formula	system	theory	remark	result
OH-terminated α-cristobalite SiO2(101) bearing 4.9 single Si–OH groups per square nanometer	Al atom (in CH6AlN2; bonded to N and C, and to 2 O of the surface) of the adsorbed product of the step O-AlMe2* + N2H4 → O-AlMe(NHNH2)* + CH4 (earlier: AlMe3 monomer binds at O-H and loses Me as CH4), adsorption density 0.61 nm⁻²	r²SCAN ΔSCF on r²SCAN+rVV10 geometries	its lab check passed, but had no case like this; its calibration, in a metal, may not carry over; the product may have lower forms	binding energy E_b of the aluminum 2p3/2 level with respect to the vacuum level of the surface without adsorbates (calibrated to one measured line) 79.60 eV
clean α-Al2O3(1-102)	surface Al atom (bonded to 5 O, and to Cl of the adsorbate; 0.3 Å below the adsorbate-free surface's top heavy atom) beside intact adsorbed SiMe3Cl, adsorption density 0.82 nm⁻²	PBEsol ΔSCF on r²SCAN+rVV10 geometries	its lab check passed, but had no case like this; its calibration, in a metal, may not carry over; at best metastable, as a reacted form is lower	binding energy E_b of the aluminum 2p3/2 level with respect to the vacuum level of the surface without adsorbates (calibrated to one measured line) 79.16 eV
AlN(0001) surface with three F atoms per four surface Al atoms	surface Al atom (bonded to F and 3 N; 1.7 Å below the adsorbate-free surface's top heavy atom) beside intact adsorbed HBr, adsorption density 1.00 nm⁻²	PBEsol ΔSCF on r²SCAN+rVV10 geometries	its lab check passed, but had no case like this; the slab has an unscreened polarization field; the slab's own field lowers the top's lines by roughly 0.55 eV against the substrate's; its calibration, in a metal, may not carry over; at best metastable, as a reacted form is lower; a bond of the surface opens	binding energy E_b of the aluminum 2p3/2 level with respect to the vacuum level of the surface without adsorbates (calibrated to one measured line) 79.55 eV
bare Al(111) slab	surface Al atom (bonded to 6 Al, and to 2 Co of the adsorbate; 0.7 Å above the adsorbate-free surface's top heavy atom) beside the adsorbed product of the step CCTBA → CO* + C11H10Co2O5* (CCTBA dissociates at its Co-C bond), adsorption density 0.91 nm⁻²	RPBE ΔSCF on r²SCAN+rVV10 geometries	its lab check passed, but had no case like this; the product may have lower forms	Al 2p3/2 core-level binding energy relative to E_F (calibrated against one experimental peak) 72.98 eV; Al 2p3/2 BE shift from the substrate signal 0.33 eV